First-principles data

[r2SCAN] calcium aluminum germanide Ca3Al2Ge2 (#71): total magnetic moment per atom = 0.00 μ_B/atom
[r2SCAN] vanadium iron antimonide VFeSb (#194), (10-12) surface plane: surface energy = 0.87 J/m2